Relaxed structures from a DFT study of Ru substituting for Al at the coincidence interface of Al3Sc(111) with two sheets of graphene

They can include metastable forms and reference structures, such as a clean host or a free molecule. Learned potentials proposed many of the starting structures, and made any amorphous part.

A periodic cell (Al80RuSc27), relaxed in r2SCAN+rVV10:
108
Lattice="12.2402 0 0 0 12.2402 0 0 0 12.2402" pbc="T T T"
Sc 4.074 0.005 0.005
Sc 8.167 0.006 0.005
Al 6.122 2.041 0.006
Sc 4.076 4.076 0.005
Sc 8.168 4.077 0.005
Al 2.039 6.112 0.014
Al 6.122 6.12 0.004
Al 10.205 6.114 0.012
Sc 4.075 8.161 0.005
Sc 8.169 8.161 0.003
Al 2.04 10.208 0.014
Al 6.122 10.202 0.005
Al 10.204 10.208 0.012
Al 1.955 2.041 0.096
Al 10.288 2.042 0.096
Al 6.122 0.006 2.041
Al 1.954 0.097 2.043
Al 10.289 0.099 2.041
Ru 0.002 2.041 2.041
Al 4.086 2.041 2.042
Al 8.158 2.04 2.04
Al 1.955 3.983 2.041
Al 10.29 3.984 2.039
Al 6.122 4.076 2.041
Al 0.002 6.124 2.041
Al 4.074 6.111 2.041
Al 8.17 6.11 2.041
Al 2.035 8.161 2.042
Al 6.122 8.161 2.041
Al 10.209 8.161 2.04
Al 0.002 10.198 2.041
Al 4.074 10.211 2.041
Al 8.17 10.211 2.041
Al 1.956 2.04 3.986
Al 10.289 2.04 3.986
Sc 4.076 0.005 4.077
Sc 8.168 0.005 4.077
Al 6.122 2.041 4.076
Sc 0.001 4.109 4.109
Sc 4.076 4.076 4.076
Sc 8.169 4.076 4.077
Al 2.04 6.114 4.069
Al 6.122 6.12 4.077
Al 10.204 6.114 4.068
Sc 0.002 8.16 4.084
Sc 4.075 8.161 4.079
Sc 8.168 8.16 4.077
Al 2.039 10.208 4.07
Al 6.122 10.202 4.078
Al 10.205 10.21 4.068
Sc 0.002 12.212 4.11
Al 2.039 0.014 6.112
Al 6.122 0.002 6.121
Al 10.205 0.012 6.113
Al 0.001 2.041 6.125
Al 4.074 2.041 6.111
Al 8.17 2.04 6.11
Al 2.04 4.067 6.113
Al 6.122 4.077 6.12
Al 10.205 4.068 6.114
Al 0.004 6.124 6.125
Al 4.08 6.118 6.119
Al 8.161 6.118 6.12
Al 2.044 8.16 6.122
Al 6.123 8.161 6.117
Al 10.199 8.161 6.122
Al 0.003 10.199 6.124
Al 4.081 10.203 6.12
Al 8.161 10.203 6.12
Sc 4.075 0.003 8.161
Sc 8.169 0.003 8.16
Al 2.036 2.041 8.161
Al 6.122 2.041 8.161
Al 10.208 2.041 8.161
Sc 0.001 4.084 8.161
Sc 4.075 4.078 8.162
Sc 8.169 4.078 8.161
Al 2.045 6.121 8.16
Al 6.122 6.116 8.162
Al 10.198 6.122 8.162
Sc 0.002 8.161 8.161
Sc 4.09 8.161 8.16
Sc 8.154 8.161 8.162
Al 2.046 10.2 8.16
Al 6.122 10.206 8.16
Al 10.199 10.2 8.162
Sc 0.002 12.238 8.161
Al 2.039 0.013 10.208
Al 6.122 0.004 10.202
Al 10.204 0.014 10.209
Al 0.003 2.041 10.197
Al 4.074 2.042 10.212
Al 8.17 2.041 10.211
Al 2.039 4.069 10.209
Al 6.122 4.079 10.201
Al 10.205 4.067 10.21
Al 0.001 6.123 10.198
Al 4.083 6.118 10.203
Al 8.163 6.119 10.203
Al 2.045 8.16 10.2
Al 6.121 8.16 10.205
Al 10.2 8.162 10.2
Al 0 10.197 10.197
Al 4.083 10.204 10.202
Al 8.164 10.204 10.203
Sc 0.002 4.11 12.212
Sc 0.002 8.161 12.238
Sc 0.003 12.212 12.213

A periodic cell (Al53C64RuSc18), relaxed in r2SCAN+rVV10 with the first 44 atoms held:
136
Lattice="8.6554 4.9972 0 -8.6554 4.9972 0 0 0 22.6063" pbc="T T T"
C -0.731 1.244 16.466
C 2.155 1.244 16.472
C -2.894 2.493 16.453
C -0.009 2.493 16.47
C 1.433 2.492 16.475
C 4.319 2.493 16.47
C -5.058 3.741 16.466
C -2.172 3.741 16.467
C -0.73 3.742 16.472
C 2.155 3.742 16.477
C 3.598 3.743 16.466
C 6.482 3.743 16.467
C -7.221 4.992 16.475
C -4.337 4.991 16.477
C -2.893 4.991 16.479
C -0.01 4.992 16.477
C 1.433 4.992 16.479
C 4.319 4.992 16.453
C 5.761 4.992 16.453
C 8.646 4.992 16.477
C -5.058 6.242 16.475
C -2.172 6.242 16.477
C -0.73 6.241 16.475
C 2.155 6.242 16.467
C 3.598 6.241 16.453
C 6.482 6.241 16.453
C -2.894 7.49 16.472
C -0.008 7.489 16.477
C 1.434 7.49 16.472
C 4.319 7.49 16.453
C -0.73 8.739 16.479
C 2.155 8.739 16.47
Al -2.2 2.061 20.087
Al 0.738 2.064 20.078
Al -6.503 4.604 20.078
Al -0.728 4.604 20.079
Al 5.04 4.607 20.087
Al -5.081 7.057 20.078
Al -2.149 7.057 20.079
Al 0.686 7.061 20.079
Al 3.625 7.058 20.087
Sc -3.615 4.575 20.22
Sc 2.155 4.575 20.22
Sc 7.925 4.575 20.22
Al -0.732 1.249 2.309
Sc 2.148 1.245 2.309
Al -5.056 3.754 2.309
Al -2.174 3.761 2.315
Al 0.706 3.754 2.328
Al 3.589 3.754 2.308
Al 6.483 3.754 2.309
Al -3.619 6.247 2.308
Sc -0.734 6.249 2.315
Al 2.148 6.253 2.329
Sc 5.042 6.258 2.308
Al 0.702 8.742 2.314
Al -2.162 2.105 4.668
Al 0.709 2.078 4.67
Al 3.585 2.087 4.671
Al -6.512 4.565 4.666
Sc -3.614 4.595 4.669
Sc 2.162 4.58 4.664
Al 5.034 4.593 4.67
Sc 7.917 4.578 4.669
Al -2.181 7.087 4.661
Al 3.603 7.088 4.671
Al -0.689 4.634 4.773
Al 0.687 7.019 4.776
Sc -0.734 2.903 7.028
Sc 5.034 2.923 6.981
Al -5.017 5.414 7.044
Al -2.092 5.425 7.034
Al 6.503 5.386 7.043
Al -0.696 7.847 7.037
Sc 2.169 7.93 7.028
Al 0.687 0.399 7.051
Al -3.608 2.953 7.052
Al 2.104 3.035 7.06
Ru 0.682 5.438 7.06
Al 3.47 5.406 7.062
Sc 2.168 1.257 9.333
Sc 5.04 6.237 9.335
Al 0.759 3.803 9.374
Al 6.513 3.763 9.432
Al -3.61 6.219 9.441
Sc -0.706 6.235 9.381
Al 2.134 6.185 9.373
Al -0.72 1.221 9.481
Al -2.224 3.742 9.526
Al 3.608 3.744 9.459
Al -5.028 3.759 9.484
Al 0.695 8.8 9.518
C 0.082 0.15 13.119
C -2.081 1.4 13.105
C 0.802 1.399 13.105
C 2.246 1.4 13.098
C -1.36 2.649 13.109
C 0.082 2.65 13.11
C 4.41 2.649 13.112
C -4.246 2.65 13.105
C 2.968 2.65 13.103
C -6.41 3.898 13.115
C -3.524 3.899 13.114
C -2.082 3.898 13.113
C 0.804 3.898 13.113
C 2.245 3.899 13.112
C 5.132 3.897 13.112
C 6.574 3.898 13.121
C -5.687 5.147 13.107
C -4.245 5.148 13.115
C -1.36 5.148 13.12
C 0.082 5.148 13.12
C 2.967 5.147 13.111
C 4.409 5.147 13.102
C 7.295 5.147 13.118
C -3.524 6.397 13.117
C -2.082 6.397 13.124
C 0.804 6.397 13.123
C 2.246 6.397 13.117
C 5.131 6.397 13.095
C -1.36 7.646 13.127
C 0.082 7.646 13.128
C 2.967 7.646 13.113
C 0.803 8.896 13.121
Al 0.731 0.428 22.521
Al -3.616 2.892 22.524
Al 2.152 2.883 22.522
Al -5.081 5.425 22.519
Al -2.153 5.427 22.519
Al 0.69 5.426 22.523
Al 3.62 5.431 22.52
Al 6.462 5.428 22.52
Al -0.731 7.882 22.519
Sc -0.731 2.922 22.591
Sc 5.038 2.916 22.583
Sc 2.15 7.909 22.591

A periodic cell (Al53C64RuSc18), relaxed in r2SCAN+rVV10 with the first 44 atoms held:
136
Lattice="8.6554 4.9972 0 -8.6554 4.9972 0 0 0 22.6063" pbc="T T T"
C -0.731 1.244 16.466
C 2.155 1.244 16.472
C -2.894 2.493 16.453
C -0.009 2.493 16.47
C 1.433 2.492 16.475
C 4.319 2.493 16.47
C -5.058 3.741 16.466
C -2.172 3.741 16.467
C -0.73 3.742 16.472
C 2.155 3.742 16.477
C 3.598 3.743 16.466
C 6.482 3.743 16.467
C -7.221 4.992 16.475
C -4.337 4.991 16.477
C -2.893 4.991 16.479
C -0.01 4.992 16.477
C 1.433 4.992 16.479
C 4.319 4.992 16.453
C 5.761 4.992 16.453
C 8.646 4.992 16.477
C -5.058 6.242 16.475
C -2.172 6.242 16.477
C -0.73 6.241 16.475
C 2.155 6.242 16.467
C 3.598 6.241 16.453
C 6.482 6.241 16.453
C -2.894 7.49 16.472
C -0.008 7.489 16.477
C 1.434 7.49 16.472
C 4.319 7.49 16.453
C -0.73 8.739 16.479
C 2.155 8.739 16.47
Al -2.2 2.061 20.087
Al 0.738 2.064 20.078
Al -6.503 4.604 20.078
Al -0.728 4.604 20.079
Al 5.04 4.607 20.087
Al -5.081 7.057 20.078
Al -2.149 7.057 20.079
Al 0.686 7.061 20.079
Al 3.625 7.058 20.087
Sc -3.615 4.575 20.22
Sc 2.155 4.575 20.22
Sc 7.925 4.575 20.22
Al -0.744 1.254 2.315
Sc 2.142 1.256 2.308
Al -5.06 3.75 2.329
Al -2.177 3.75 2.327
Al 0.714 3.758 2.307
Al 3.588 3.757 2.305
Al 6.484 3.756 2.306
Al -3.619 6.249 2.31
Sc -0.724 6.253 2.309
Al 2.162 6.253 2.315
Sc 5.038 6.251 2.314
Al 0.702 8.755 2.306
Al 0.685 2.095 4.669
Al 3.59 2.085 4.672
Al -6.513 4.596 4.669
Sc -3.619 4.602 4.669
Al -0.725 4.595 4.668
Sc 2.161 4.591 4.669
Al 5.036 4.587 4.66
Sc 7.91 4.591 4.669
Al -2.172 7.081 4.671
Al 0.733 7.093 4.667
Al -2.242 2.105 4.774
Al 3.661 7.102 4.774
Sc -0.719 2.941 7.027
Sc 5.037 2.929 6.984
Al 2.168 2.972 7.046
Al 3.639 5.498 7.039
Al 6.435 5.497 7.038
Sc 2.135 7.938 7.026
Al -0.749 7.972 7.048
Al 0.68 0.427 7.053
Ru -3.619 2.904 7.051
Al -4.991 5.333 7.063
Al -2.248 5.333 7.063
Al 0.739 5.423 7.054
Sc 2.166 1.281 9.337
Sc -0.743 6.28 9.334
Al -4.99 3.782 9.366
Al -2.239 3.783 9.374
Al 3.568 3.792 9.427
Al 6.508 3.792 9.437
Sc 5.039 6.296 9.384
Al -0.699 1.236 9.518
Al 0.729 3.795 9.491
Al 2.12 6.235 9.524
Al -3.615 6.283 9.472
Al 0.69 8.79 9.493
C 0.055 0.069 13.117
C -2.107 1.319 13.103
C 0.776 1.319 13.106
C 2.219 1.319 13.096
C -4.273 2.569 13.099
C -1.387 2.568 13.112
C 0.055 2.569 13.114
C 2.941 2.569 13.103
C 4.384 2.568 13.108
C -6.436 3.817 13.11
C -3.55 3.818 13.107
C -2.109 3.817 13.114
C 0.777 3.817 13.118
C 2.219 3.818 13.114
C 5.105 3.817 13.109
C 6.547 3.817 13.117
C -5.714 5.066 13.099
C -4.272 5.066 13.106
C -1.387 5.066 13.12
C 0.055 5.067 13.126
C 2.94 5.066 13.112
C 4.382 5.066 13.101
C 7.269 5.066 13.115
C -3.551 6.316 13.11
C -2.108 6.316 13.119
C 0.777 6.316 13.127
C 2.219 6.316 13.118
C 5.105 6.316 13.092
C -1.387 7.565 13.124
C 0.055 7.565 13.128
C 2.94 7.565 13.109
C 0.777 8.814 13.119
Al 0.728 0.43 22.522
Al -3.617 2.887 22.525
Al 2.153 2.888 22.519
Al -5.083 5.428 22.521
Al -2.149 5.43 22.521
Al 0.695 5.427 22.522
Al 3.619 5.428 22.518
Al 6.461 5.426 22.52
Al -0.732 7.887 22.52
Sc -0.736 2.914 22.59
Sc 5.039 2.915 22.583
Sc 2.159 7.913 22.59

A periodic cell (Al53C64RuSc18), relaxed in r2SCAN+rVV10 with the first 44 atoms held:
136
Lattice="8.6554 4.9972 0 -8.6554 4.9972 0 0 0 22.6063" pbc="T T T"
C -0.731 1.244 16.466
C 2.155 1.244 16.472
C -2.894 2.493 16.453
C -0.009 2.493 16.47
C 1.433 2.492 16.475
C 4.319 2.493 16.47
C -5.058 3.741 16.466
C -2.172 3.741 16.467
C -0.73 3.742 16.472
C 2.155 3.742 16.477
C 3.598 3.743 16.466
C 6.482 3.743 16.467
C -7.221 4.992 16.475
C -4.337 4.991 16.477
C -2.893 4.991 16.479
C -0.01 4.992 16.477
C 1.433 4.992 16.479
C 4.319 4.992 16.453
C 5.761 4.992 16.453
C 8.646 4.992 16.477
C -5.058 6.242 16.475
C -2.172 6.242 16.477
C -0.73 6.241 16.475
C 2.155 6.242 16.467
C 3.598 6.241 16.453
C 6.482 6.241 16.453
C -2.894 7.49 16.472
C -0.008 7.489 16.477
C 1.434 7.49 16.472
C 4.319 7.49 16.453
C -0.73 8.739 16.479
C 2.155 8.739 16.47
Al -2.2 2.061 20.087
Al 0.738 2.064 20.078
Al -6.503 4.604 20.078
Al -0.728 4.604 20.079
Al 5.04 4.607 20.087
Al -5.081 7.057 20.078
Al -2.149 7.057 20.079
Al 0.686 7.061 20.079
Al 3.625 7.058 20.087
Sc -3.615 4.575 20.22
Sc 2.155 4.575 20.22
Sc 7.925 4.575 20.22
Al -0.734 1.253 2.308
Sc 2.15 1.255 2.314
Al 3.587 3.747 2.314
Al -5.065 3.756 2.328
Al -2.181 3.757 2.308
Al 0.712 3.757 2.308
Al 6.484 3.756 2.309
Al 2.152 6.249 2.309
Sc 5.033 6.245 2.309
Al -3.623 6.255 2.328
Sc -0.729 6.26 2.307
Al 0.71 8.761 2.314
Al -2.185 2.09 4.67
Al 0.704 2.093 4.661
Sc -3.609 4.583 4.664
Al -0.737 4.596 4.67
Sc 2.146 4.582 4.669
Al 5.028 4.568 4.666
Sc 7.926 4.599 4.669
Al -2.168 7.091 4.67
Al 0.723 7.106 4.668
Al 3.594 7.079 4.669
Al -6.46 4.638 4.772
Al -5.083 7.023 4.776
Sc -0.737 2.928 6.981
Al 2.189 2.854 7.036
Sc 5.054 2.938 7.028
Al -7.861 5.429 7.033
Al 0.733 5.39 7.043
Al 6.522 5.419 7.043
Sc 2.151 7.904 7.026
Al -3.666 3.039 7.059
Ru -5.088 5.442 7.06
Al -2.301 5.41 7.062
Al 3.571 5.4 7.05
Al -0.724 7.955 7.051
Sc -0.731 6.243 9.335
Sc 5.052 6.26 9.333
Al -0.726 1.225 9.431
Al -5.01 3.808 9.365
Al 0.741 3.769 9.433
Sc -6.477 6.242 9.382
Al -3.636 6.19 9.374
Al -2.161 3.75 9.466
Al 3.576 3.809 9.511
Al 6.512 3.766 9.489
Al 2.165 6.227 9.487
Al 0.66 8.746 9.521
C 0.085 0.11 13.111
C -2.077 1.36 13.098
C 0.806 1.36 13.099
C 2.25 1.36 13.093
C -4.242 2.61 13.094
C -1.356 2.609 13.103
C 0.085 2.61 13.105
C 2.972 2.61 13.101
C 4.414 2.609 13.109
C -6.406 3.858 13.108
C -3.52 3.859 13.101
C -2.078 3.858 13.104
C 0.807 3.859 13.112
C 2.249 3.859 13.111
C 5.135 3.858 13.109
C 6.577 3.859 13.115
C -5.683 5.107 13.097
C -4.241 5.108 13.104
C -1.356 5.108 13.112
C 0.086 5.108 13.119
C 2.971 5.108 13.111
C 4.413 5.107 13.101
C 7.299 5.107 13.111
C -3.52 6.357 13.11
C -2.078 6.357 13.116
C 0.807 6.357 13.123
C 2.25 6.357 13.114
C 5.135 6.357 13.089
C -1.356 7.606 13.122
C 0.086 7.606 13.125
C 2.971 7.606 13.105
C 0.807 8.855 13.116
Al 0.732 0.431 22.518
Al -3.618 2.885 22.523
Al 2.153 2.886 22.519
Al -5.08 5.428 22.523
Al -2.15 5.432 22.52
Al 0.691 5.43 22.519
Al 3.615 5.426 22.522
Al 6.46 5.426 22.52
Al -0.732 7.89 22.524
Sc -0.732 2.918 22.583
Sc 5.035 2.913 22.591
Sc 2.154 7.92 22.591

A periodic cell (Al53C64RuSc18), relaxed in r2SCAN+rVV10 with the first 44 atoms held:
136
Lattice="8.6554 4.9972 0 -8.6554 4.9972 0 0 0 22.6063" pbc="T T T"
C -0.731 1.244 16.466
C 2.155 1.244 16.472
C -2.894 2.493 16.453
C -0.009 2.493 16.47
C 1.433 2.492 16.475
C 4.319 2.493 16.47
C -5.058 3.741 16.466
C -2.172 3.741 16.467
C -0.73 3.742 16.472
C 2.155 3.742 16.477
C 3.598 3.743 16.466
C 6.482 3.743 16.467
C -7.221 4.992 16.475
C -4.337 4.991 16.477
C -2.893 4.991 16.479
C -0.01 4.992 16.477
C 1.433 4.992 16.479
C 4.319 4.992 16.453
C 5.761 4.992 16.453
C 8.646 4.992 16.477
C -5.058 6.242 16.475
C -2.172 6.242 16.477
C -0.73 6.241 16.475
C 2.155 6.242 16.467
C 3.598 6.241 16.453
C 6.482 6.241 16.453
C -2.894 7.49 16.472
C -0.008 7.489 16.477
C 1.434 7.49 16.472
C 4.319 7.49 16.453
C -0.73 8.739 16.479
C 2.155 8.739 16.47
Al -2.2 2.061 20.087
Al 0.738 2.064 20.078
Al -6.503 4.604 20.078
Al -0.728 4.604 20.079
Al 5.04 4.607 20.087
Al -5.081 7.057 20.078
Al -2.149 7.057 20.079
Al 0.686 7.061 20.079
Al 3.625 7.058 20.087
Sc -3.615 4.575 20.22
Sc 2.155 4.575 20.22
Sc 7.925 4.575 20.22
Al -0.736 1.255 2.318
Sc 2.147 1.254 2.316
Al -5.063 3.754 2.318
Al -2.186 3.757 2.316
Al 0.713 3.756 2.318
Al 3.589 3.754 2.317
Al 6.478 3.755 2.312
Al -3.621 6.25 2.316
Sc -0.735 6.253 2.31
Al 2.149 6.25 2.316
Sc 5.036 6.251 2.317
Al 0.704 8.752 2.309
Al -2.191 2.085 4.685
Al 0.717 2.085 4.686
Al 3.593 2.093 4.686
Al -6.51 4.592 4.686
Sc -3.632 4.59 4.686
Al -0.738 4.593 4.674
Sc 2.155 4.591 4.687
Al 5.036 4.592 4.686
Sc 7.918 4.585 4.67
Al -2.185 7.085 4.679
Al 0.711 7.085 4.676
Al 3.588 7.089 4.685
Sc -0.739 2.937 7.021
Sc 5.047 2.928 7.039
Al -0.738 7.937 7.036
Sc 2.131 7.926 7.035
Al 0.651 0.444 7.107
Al -3.643 2.967 7.081
Al 2.165 2.967 7.082
Al -5.073 5.426 7.088
Al -2.219 5.421 7.079
Al 0.739 5.422 7.079
Al 3.593 5.423 7.09
Al 6.524 5.443 7.107
Ru -0.735 1.367 9.159
Sc 2.11 1.289 9.447
Al 6.592 3.92 9.416
Sc -0.739 6.314 9.374
Sc 5.065 6.286 9.446
Al 0.592 8.913 9.417
Al -2.156 3.749 9.46
Al 0.676 3.748 9.456
Al -5.061 3.793 9.5
Al 3.58 3.794 9.502
Al -3.623 6.214 9.514
Al 2.145 6.217 9.514
C -2.079 1.294 13.084
C 0.804 1.294 13.087
C -4.245 2.545 13.092
C -1.358 2.544 13.095
C 0.083 2.544 13.098
C 2.97 2.545 13.094
C -6.409 3.793 13.104
C -3.522 3.794 13.102
C -2.081 3.793 13.103
C 0.805 3.793 13.107
C 2.247 3.794 13.107
C 5.133 3.792 13.099
C -8.573 5.042 13.097
C -5.686 5.041 13.094
C -4.244 5.042 13.105
C -1.359 5.042 13.111
C 0.083 5.043 13.115
C 2.968 5.042 13.107
C 4.41 5.041 13.092
C 7.297 5.042 13.095
C -6.408 6.292 13.084
C -3.523 6.291 13.107
C -2.081 6.292 13.112
C 0.805 6.291 13.118
C 2.247 6.292 13.112
C 5.133 6.292 13.078
C -4.244 7.541 13.103
C -1.359 7.541 13.109
C 0.083 7.541 13.113
C 2.968 7.541 13.105
C -2.08 8.791 13.101
C 0.805 8.79 13.105
Al 0.732 0.432 22.52
Al -3.617 2.887 22.523
Al 2.15 2.887 22.522
Al -5.082 5.426 22.523
Al -2.152 5.427 22.52
Al 0.689 5.426 22.522
Al 3.617 5.427 22.523
Al 6.46 5.427 22.523
Al -0.733 7.885 22.522
Sc -0.732 2.917 22.596
Sc 5.036 2.914 22.586
Sc 2.154 7.913 22.586

A periodic cell (Al53C64RuSc18), relaxed in r2SCAN+rVV10 with the first 44 atoms held:
136
Lattice="8.6554 4.9972 0 -8.6554 4.9972 0 0 0 22.6063" pbc="T T T"
C -0.731 1.244 16.466
C 2.155 1.244 16.472
C -2.894 2.493 16.453
C -0.009 2.493 16.47
C 1.433 2.492 16.475
C 4.319 2.493 16.47
C -5.058 3.741 16.466
C -2.172 3.741 16.467
C -0.73 3.742 16.472
C 2.155 3.742 16.477
C 3.598 3.743 16.466
C 6.482 3.743 16.467
C -7.221 4.992 16.475
C -4.337 4.991 16.477
C -2.893 4.991 16.479
C -0.01 4.992 16.477
C 1.433 4.992 16.479
C 4.319 4.992 16.453
C 5.761 4.992 16.453
C 8.646 4.992 16.477
C -5.058 6.242 16.475
C -2.172 6.242 16.477
C -0.73 6.241 16.475
C 2.155 6.242 16.467
C 3.598 6.241 16.453
C 6.482 6.241 16.453
C -2.894 7.49 16.472
C -0.008 7.489 16.477
C 1.434 7.49 16.472
C 4.319 7.49 16.453
C -0.73 8.739 16.479
C 2.155 8.739 16.47
Al -2.2 2.061 20.087
Al 0.738 2.064 20.078
Al -6.503 4.604 20.078
Al -0.728 4.604 20.079
Al 5.04 4.607 20.087
Al -5.081 7.057 20.078
Al -2.149 7.057 20.079
Al 0.686 7.061 20.079
Al 3.625 7.058 20.087
Sc -3.615 4.575 20.22
Sc 2.155 4.575 20.22
Sc 7.925 4.575 20.22
Al -0.736 1.252 2.32
Sc 2.15 1.256 2.311
Al -5.061 3.756 2.314
Al -2.179 3.756 2.318
Al 0.711 3.759 2.32
Al 3.588 3.757 2.316
Al 6.479 3.757 2.32
Al -3.619 6.252 2.313
Sc -0.736 6.253 2.317
Al 2.15 6.254 2.32
Sc 5.035 6.256 2.318
Al 0.703 8.756 2.316
Al -2.189 2.087 4.687
Al 0.711 2.091 4.677
Al 3.59 2.099 4.68
Al -6.511 4.589 4.68
Sc -3.625 4.594 4.674
Al -0.736 4.605 4.687
Sc 2.154 4.6 4.689
Al 5.034 4.588 4.689
Sc 7.915 4.585 4.69
Al -2.177 7.085 4.689
Al 0.709 7.092 4.687
Al 3.597 7.092 4.691
Sc -0.734 2.927 7.023
Sc 5.025 2.917 7.037
Al -5.063 5.426 7.033
Sc 2.154 7.939 7.039
Al 0.684 0.403 7.078
Al -3.584 2.964 7.107
Al 2.161 2.963 7.079
Al -2.19 5.376 7.109
Al 0.749 5.426 7.083
Al 3.594 5.434 7.09
Al 6.497 5.39 7.083
Al -0.743 7.925 7.091
Ru -2.097 3.71 9.166
Al -4.87 3.789 9.407
Al -3.548 6.089 9.416
Sc -6.464 6.236 9.377
Sc -0.733 6.22 9.447
Al -0.735 1.297 9.454
Al 0.68 3.747 9.465
Al 3.541 3.783 9.501
Al 2.172 6.241 9.507
Sc 5.072 6.281 9.452
Al -2.148 8.75 9.507
Al 0.664 8.791 9.51
C 0.095 0.122 13.109
C -2.066 1.371 13.087
C 0.816 1.371 13.094
C 2.259 1.372 13.087
C -4.233 2.622 13.084
C -1.346 2.621 13.089
C 0.095 2.621 13.097
C 2.982 2.622 13.097
C 4.424 2.621 13.104
C -6.396 3.87 13.104
C -3.51 3.871 13.088
C -2.068 3.87 13.085
C 0.818 3.87 13.104
C 2.259 3.871 13.108
C 5.146 3.869 13.105
C 6.587 3.87 13.114
C -5.673 5.118 13.092
C -4.231 5.119 13.096
C -1.346 5.119 13.096
C 0.096 5.119 13.108
C 2.98 5.119 13.107
C 4.422 5.118 13.094
C 7.31 5.118 13.107
C -3.51 6.368 13.102
C -2.068 6.369 13.107
C 0.818 6.369 13.118
C 2.259 6.369 13.112
C 5.145 6.368 13.078
C -1.346 7.618 13.118
C 0.096 7.618 13.121
C 2.98 7.618 13.101
C 0.817 8.867 13.115
Al 0.73 0.433 22.522
Al -3.617 2.888 22.524
Al 2.151 2.888 22.522
Al -5.081 5.428 22.522
Al -2.153 5.429 22.522
Al 0.688 5.428 22.522
Al 3.616 5.429 22.523
Al 6.46 5.43 22.523
Al -0.733 7.886 22.525
Sc -0.732 2.917 22.596
Sc 5.038 2.918 22.587
Sc 2.152 7.914 22.587

A periodic cell (Al53C64RuSc18), relaxed in r2SCAN+rVV10 with the first 44 atoms held:
136
Lattice="8.6554 4.9972 0 -8.6554 4.9972 0 0 0 22.6063" pbc="T T T"
C -0.731 1.244 16.466
C 2.155 1.244 16.472
C -2.894 2.493 16.453
C -0.009 2.493 16.47
C 1.433 2.492 16.475
C 4.319 2.493 16.47
C -5.058 3.741 16.466
C -2.172 3.741 16.467
C -0.73 3.742 16.472
C 2.155 3.742 16.477
C 3.598 3.743 16.466
C 6.482 3.743 16.467
C -7.221 4.992 16.475
C -4.337 4.991 16.477
C -2.893 4.991 16.479
C -0.01 4.992 16.477
C 1.433 4.992 16.479
C 4.319 4.992 16.453
C 5.761 4.992 16.453
C 8.646 4.992 16.477
C -5.058 6.242 16.475
C -2.172 6.242 16.477
C -0.73 6.241 16.475
C 2.155 6.242 16.467
C 3.598 6.241 16.453
C 6.482 6.241 16.453
C -2.894 7.49 16.472
C -0.008 7.489 16.477
C 1.434 7.49 16.472
C 4.319 7.49 16.453
C -0.73 8.739 16.479
C 2.155 8.739 16.47
Al -2.2 2.061 20.087
Al 0.738 2.064 20.078
Al -6.503 4.604 20.078
Al -0.728 4.604 20.079
Al 5.04 4.607 20.087
Al -5.081 7.057 20.078
Al -2.149 7.057 20.079
Al 0.686 7.061 20.079
Al 3.625 7.058 20.087
Sc -3.615 4.575 20.22
Sc 2.155 4.575 20.22
Sc 7.925 4.575 20.22
Al -0.734 1.252 2.317
Sc 2.153 1.253 2.317
Al -5.06 3.755 2.312
Al -2.179 3.754 2.311
Al 0.709 3.753 2.319
Al 3.586 3.756 2.317
Al 6.485 3.755 2.32
Sc -0.736 6.25 2.317
Al 2.151 6.25 2.317
Al -3.619 6.251 2.319
Sc 5.037 6.252 2.311
Al 0.705 8.751 2.318
Al -2.172 2.086 4.678
Al 0.706 2.091 4.686
Al 3.581 2.084 4.686
Al -6.502 4.591 4.687
Sc -3.62 4.584 4.672
Al -0.738 4.591 4.687
Sc 2.14 4.589 4.687
Al 5.035 4.591 4.675
Sc 7.928 4.589 4.688
Al -2.166 7.08 4.688
Al 0.711 7.089 4.688
Al 3.588 7.083 4.68
Al -3.619 2.937 7.037
Sc -0.75 2.926 7.037
Sc 5.035 2.934 7.021
Sc 2.164 7.924 7.04
Al 0.712 0.424 7.092
Al 2.13 2.966 7.083
Al -5.014 5.443 7.108
Al -2.231 5.439 7.11
Al 0.7 5.424 7.09
Al 3.555 5.42 7.08
Al 6.512 5.42 7.081
Al -0.717 7.963 7.084
Ru -3.618 6.361 9.163
Sc 2.184 1.286 9.45
Al -4.941 3.921 9.409
Al -2.286 3.911 9.419
Sc -0.77 6.283 9.449
Sc 5.035 6.311 9.379
Al -0.738 1.215 9.51
Al 3.617 3.744 9.453
Al 6.45 3.744 9.458
Al 0.716 3.79 9.507
Al 2.151 6.212 9.513
Al 0.701 8.788 9.51
C -2.102 1.282 13.092
C 0.78 1.281 13.094
C -4.268 2.532 13.086
C -1.382 2.531 13.101
C 0.059 2.532 13.104
C 2.946 2.532 13.085
C -6.432 3.779 13.099
C -3.546 3.781 13.093
C -2.104 3.78 13.1
C 0.782 3.78 13.11
C 2.223 3.781 13.104
C 5.11 3.779 13.094
C -8.596 5.029 13.107
C -5.709 5.028 13.083
C -4.267 5.029 13.087
C -1.382 5.029 13.104
C 0.06 5.029 13.114
C 2.945 5.029 13.104
C 4.387 5.028 13.09
C 7.274 5.029 13.104
C -6.432 6.279 13.079
C -3.547 6.279 13.084
C -2.104 6.279 13.095
C 0.782 6.279 13.115
C 2.224 6.279 13.109
C 5.109 6.279 13.08
C -4.267 7.528 13.087
C -1.382 7.528 13.104
C 0.06 7.528 13.115
C 2.945 7.528 13.098
C -2.104 8.778 13.101
C 0.782 8.777 13.109
Al 0.733 0.43 22.523
Al -3.617 2.888 22.523
Al 2.154 2.886 22.522
Al -5.08 5.426 22.522
Al -2.152 5.429 22.521
Al 0.69 5.426 22.524
Al 3.619 5.426 22.521
Al 6.461 5.425 22.523
Al -0.734 7.884 22.523
Sc -0.73 2.915 22.587
Sc 5.039 2.916 22.596
Sc 2.152 7.912 22.587
